Compound, System, Method, Remark, Result
N occupying the oxygen site in amorphous 1:3:2 In-Ga-Zn oxide, "on O site, pre-defect bond distances to Ga/In/In = 1.87/2.07/2.07 Å, EC − EF = 0, w.r.t. ½N2 and ½O2", HSE06 (relaxed in HSE06), "a learned potential made the glass; not checked against measurements, and a related check on crystals missed; one site in one model", ΔEf (charge +1) 6.57 eV; ΔEf (charge 0) 4.62 eV; ΔEf (charge -1) 3.97 eV
interstitial hydrogen in amorphous Ga2O3, -, r²SCAN, a learned potential made the glass; not checked against measurements, "σ over sites of the lowest single-hop barrier, proton hopping to another O, charge +1 0.21 eV; σ of the lowest single-hop energy barrier over sites, metal-bound H → hydroxyl, charge -1 0.40 eV"
first intermediate in the aqueous cleavage of the Si-N bond of SiF3-NHSiH3 (a cluster model of silicon nitride) by water, "3 further explicit waters, in pure water, associative path; at this point: adduct", ωB97M-V/SMD//B3LYP-D4, -, WBI of the Si–N bond to the leaving group 0.79; IAO charge on the central Si atom 1.98 e; IAO atomic charge on the departing N atom -1.20 e; Wiberg bond index (WBI) for the new Si-O bond 0.56
hydroxyl-covered (0001) face of alpha-Al2O3 bearing 15.3 bridged OH groups per square nanometre, "surface O atom (bonded to H and 2 Al, and to Hf of the adsorbate; 0.1 Å above the adsorbate-free surface's top heavy atom) beside the adsorbed product of the step O-H* + O-HfCl3* → (O)2HfCl2* + HCl (earlier: HfCl4 binds at O-H and loses Cl as HCl), surface concentration Γ = 0.73 nm⁻²", r2SCAN ΔSCF on r2SCAN+rVV10 geometries, "its lab check passed, but had no case like this; the product may have lower forms", "O 1s BE (vs. E_vac of the adsorbate-free surface, one-point calibration to experiment) 536.31 eV; ΔBE(O 1s) vs. the substrate peak 2.07 eV; initial-state contribution to the O 1s core-level shift relative to the substrate peak 1.65 eV; final-state contribution to the O 1s core-level shift relative to the substrate peak 0.42 eV"